DFT results

crystal, space group, system, theory, remark, result
Al3Zr, I4/mmm, "DO₂₃, stretched along [100] with transverse and shear stresses relaxed", DFT (r2SCAN), -, interatomic distance for the most elongated Al–Al neighbor pair under 0% tensile strain 2.944 Å; interatomic distance for the most elongated Al–Al neighbor pair under 1% tensile strain 2.957 Å; interatomic distance for the most elongated Al–Al neighbor pair under 2.5% tensile strain 2.975 Å; interatomic distance for the most elongated Al–Al neighbor pair under 5% tensile strain 3.007 Å; interatomic distance for the most elongated Al–Al neighbor pair under 7.5% tensile strain 3.041 Å; interatomic distance for the most elongated Al–Al neighbor pair under 10% tensile strain 3.078 Å
Al2Pt, Fm-3m, "fluorite type, uniaxial deformation normal to (100), transverse strains held at zero", DFT (r2SCAN), past the first instability in r2SCAN, interatomic distance for the most elongated Al–Al neighbor pair under 45% tensile strain 4.277 Å; interatomic distance for the most elongated Al–Al neighbor pair under 48% tensile strain 4.365 Å; interatomic distance for the most elongated Al–Al neighbor pair under 51% tensile strain 4.454 Å; interatomic distance for the most elongated Al–Al neighbor pair under 54% tensile strain 4.542 Å; interatomic distance for the most elongated Al–Al neighbor pair under 57% tensile strain 4.631 Å